First-principles data

## clinopyroxene NaFeGe₂O₆
r2SCAN+U results
electron occupation of the 3d subshell per iron atom: 5.6
barycentre of the filled part of the Fe 3d band referenced to the valence band edge E_v: -5.39 eV
electron occupation of the 4s subshell per germanium atom: 0.5
barycentre of the filled part of the Ge 4s band referenced to the valence band edge E_v: -7.39 eV
electron occupation of the 4p subshell per germanium atom: 1.0
barycentre of the filled part of the Ge 4p band referenced to the valence band edge E_v: -4.21 eV

## SmIr₂P₂ (space group P4/nmm, #129)
DFT-r2SCAN results
electron occupation of the 5d subshell per samarium atom: 2.4
samarium 5d band centre (filled states only, Fermi level at zero): -3.24 eV
electron occupation of the 5d subshell per iridium atom: 7.8
iridium 5d band centre (filled states only, Fermi level at zero): -3.86 eV
electron occupation of the 3p subshell per phosphorus atom: 3.5
phosphorus 3p band centre (filled states only, Fermi level at zero): -5.42 eV

## AgGe5Te6 (space group C2/m)
r2SCAN+rVV10 results
electron occupation of the 4d subshell per silver atom: 9.8
silver 4d band centre (filled states only, Fermi level at zero): -4.40 eV
electron occupation of the 4s subshell per germanium atom: 1.8
germanium 4s band centre (filled states only, Fermi level at zero): -7.47 eV
electron occupation of the 4p subshell per germanium atom: 2.2
electron occupation of the 5s subshell per tellurium atom: 1.8

## Sc₂Zn₃Ga₂ (space group C2/m, #12)
DFT-r2SCAN results
electron occupation of the 4p subshell per gallium atom: 3.1
gallium 4p band centre (filled states only, Fermi level at zero): -2.91 eV